- Nb4Au(100) [C2/m, no. 12], 20.2 Å film: r2SCAN E_vac − EF 3.50 eV
- Si3CSn2(010) [Cm, no. 8], 7.7 Å film: optB88-vdW E_vac − EF 4.80 eV
- RuNi3Cu2(11-20) [P3m1, no. 156], 6.3 Å film: HSE06 (remark: doubtful) E_vac − EF 4.27 eV
- Ni3Sn(100) [I4/mmm, no. 139], 3.8 Å film: HSE06 E_vac − EF 4.60 eV